At the an independent-particle absorption spectrum (r2SCAN, shifted to HSE06's gap) level, monoclinic La$_{3}$YO$_{6}$ in C2/m, No. 12 (gap: HSE06, wavelength: 420, thickness: 500) shows a theoretical optical absorption edge minus bandgap of 0.38 eV, a real part of the complex refractive index at 420 nm of 2.10 and a birefringence at a wavelength of 420 nm of 0.033.
At the r2SCAN+rVV10 level, monoclinic AgZnBSe$_{3}$ in Cc, No. 9 shows a net magnetization of 0.00 Bohr magnetons per atom.
According to r2SCAN+rVV10, monoclinic Y$_{2}$FeS$_{5}$ in P2$_{1}$/c, No. 14 has a formation enthalpy of -1.61 eV/atom.
According to r2SCAN+U, monoclinic Mg$_{3}$Mo$_{2}$O$_{6}$ in C2/c, No. 15 has a largest local moment of 1.69 μB and a saturation magnetization of 0.00 T.
According to r2SCAN+U, monoclinic Ni$_{2}$VO$_{3}$(AsO$_{4}$) in Cc, No. 9 has a formation enthalpy of -1.67 eV/atom.
At the r2SCAN level, the cubic Ba$_{2}$LaPaO$_{6}$ (3 1 1) surface in Fm$\bar{3}$m, No. 225 (remark: perhaps lowered by a distortion) shows an E$_{surf}$ of 0.86 J m-2.
At the r2SCAN+U level, monoclinic ZrV$_{2}$O$_{5}$ in P2$_{1}$/c, No. 14 shows a density of 5.25 g/cc and an energy relative to the most stable decomposition products of 27 meV per atom.
According to r2SCAN, monoclinic CaAuAlO$_{4}$ in P2$_{1}$/c, No. 14 has a mean atomic volume of 12.2 Å3/atom.